Computed values

Si2CN4 [Aea2], argon at an interstitial site (Ar_i), atoms exchanged with reservoirs of the pure elements by r2SCAN with HSE06 band edges (remark: a lower state may be missing; not checked against measurements) → defect formation enthalpy with the Fermi energy at midgap 1.07 eV, favoured charge state with the Fermi energy at the middle of the band gap 0.00 e
ordered ZnSe0.25S0.75 [P-43m], tungsten at an interstitial site (W_i), atomically ordered alloy, each species in equilibrium with its pure elemental phase by r2SCAN with HSE06 band edges (remark: a lower state may be missing; not checked against measurements) → defect formation enthalpy with the Fermi energy at midgap 5.41 eV, favoured charge state with the Fermi energy at the middle of the band gap 2 e
orthorhombic Sb2Se3, nickel at an interstitial site (Ni_i), atoms exchanged with reservoirs of the pure elements by rev-vdW-DF2 with HSE06 band edges (remark: a lower state may be missing; not checked against measurements) → defect formation enthalpy with the Fermi energy at midgap 0.37 eV, favoured charge state with the Fermi energy at the middle of the band gap 0.00 e
ordered AlSb0.125As0.875 [F-43m], magnesium at an interstitial site (Mg_i), atomically ordered alloy, each species in equilibrium with its pure elemental phase by HSE06 hybrid DFT (remark: a lower state may be missing; not checked against measurements) → defect formation enthalpy with the Fermi energy at midgap 1.10 eV, favoured charge state with the Fermi energy at the middle of the band gap 2 e, formation energy (charge +2, Fermi level at VBM) -0.57 eV
Bi3SbTe6 [R-3m], oxygen at an interstitial site (O_i), atomically ordered alloy, each species in equilibrium with its pure elemental phase by r2SCAN+rVV10 with HSE06 band edges (remark: a lower state may be missing; not checked against measurements) → defect formation enthalpy with the Fermi energy at midgap -0.75 eV, favoured charge state with the Fermi energy at the middle of the band gap 0.00 e
ordered Ga0.5Al0.5Sb [P-4m2], lithium at an interstitial site (Li_i), atomically ordered alloy, each species in equilibrium with its pure elemental phase by r2SCAN+rVV10 with HSE06 band edges (remark: a lower state may be missing; not checked against measurements) → defect formation enthalpy with the Fermi energy at midgap -0.47 eV, favoured charge state with the Fermi energy at the middle of the band gap 1 e
Al7BN8 [Cm], niobium-on-aluminum substitution (NbAl), ordered alloy, Wyckoff 4b, NN: 4 N, d_avg = 1.90 Å, growth limit of lowest defect formation energy, Δμ(Nb) = -0.81 eV, Δμ(Al) = -1.41 eV vs. elements by r2SCAN with HSE06 band edges (remark: the host itself is unstable; the chemical potentials are unsure; not checked against measurements) → defect formation enthalpy with the Fermi energy at midgap 1.64 eV
ordered In0.75Al0.25As [P-43m], gold at an interstitial site (Au_i), atomically ordered alloy, each species in equilibrium with its pure elemental phase by rev-vdW-DF2 with HSE06 band edges (remark: a lower state may be missing; not checked against measurements) → defect formation enthalpy with the Fermi energy at midgap 1.54 eV, favoured charge state with the Fermi energy at the middle of the band gap 1 e
stibnite Sb2S3, arsenic-on-sulfur substitution (AsS), Wyckoff position 4c, 3-fold coordinated by Sb, mean distance 2.72 Å, elemental reservoirs by rev-vdW-DF2 with HSE06 band edges (remark: not checked against measurements) → defect formation enthalpy with the Fermi energy at midgap 1.14 eV, favoured charge state with the Fermi energy at the middle of the band gap -1 e
ordered Ga0.75Al0.25P [P-43m], ruthenium-on-gallium substitution (RuGa), atomically ordered alloy, each species in equilibrium with its pure elemental phase by r2SCAN with HSE06 band edges (remark: not checked against measurements) → defect formation enthalpy with the Fermi energy at midgap 2.02 eV, favoured charge state with the Fermi energy at the middle of the band gap 0.00 e
wurtzite CdS, gadolinium-on-cadmium substitution (GdCd), atoms exchanged with reservoirs of the pure elements by r2SCAN+rVV10 with HSE06 band edges (remark: the guest's 4f shell is frozen; not checked against measurements) → defect formation enthalpy with the Fermi energy at midgap -3.32 eV, favoured charge state with the Fermi energy at the middle of the band gap 1 e
ordered Mg0.25Zn0.75Se [P-43m], aluminum at an interstitial site (Al_i), atomically ordered alloy, each species in equilibrium with its pure elemental phase by r2SCAN with HSE06 band edges (remark: a lower state may be missing; an unsure finite-size correction; not checked against measurements) → defect formation enthalpy with the Fermi energy at midgap 1.92 eV, favoured charge state with the Fermi energy at the middle of the band gap 3 e
MgZn7Se8 [F-43m], Be on Mg's site, an ordered alloy, with the pure elements as reservoirs by HSE06 hybrid DFT (remark: not checked against measurements) → defect formation enthalpy with the Fermi energy at midgap 0.88 eV, favoured charge state with the Fermi energy at the middle of the band gap 0.00 e, formation energy (charge 0, Fermi level at VBM) 0.88 eV
luzonite Ga0.75Al0.25As, barium-on-gallium substitution (BaGa), atomically ordered alloy, each species in equilibrium with its pure elemental phase by r2SCAN with HSE06 band edges (remark: not converged with the cell's size; not checked against measurements) → defect formation enthalpy with the Fermi energy at midgap 1.48 eV, favoured charge state with the Fermi energy at the middle of the band gap -1 e
rutile MgF2 [P42/mnm], manganese-on-magnesium substitution (MnMg), atoms exchanged with reservoirs of the pure elements by HSE06 hybrid DFT (remark: a hybrid suits this metal reservoir poorly; not checked against measurements) → defect formation enthalpy with the Fermi energy at midgap 1.98 eV, favoured charge state with the Fermi energy at the middle of the band gap 0.00 e, formation energy (charge +2, Fermi level at VBM) -2.85 eV, formation energy (charge +1, Fermi level at VBM) -1.53 eV, formation energy (charge 0, Fermi level at VBM) 1.98 eV
ordered GeSe0.25S0.75 [P-1], fluorine-on-selenium substitution (FSe), atomically ordered alloy, each species in equilibrium with its pure elemental phase by r2SCAN+rVV10 with HSE06 band edges (remark: not checked against measurements) → defect formation enthalpy with the Fermi energy at midgap -1.56 eV, favoured charge state with the Fermi energy at the middle of the band gap 1 e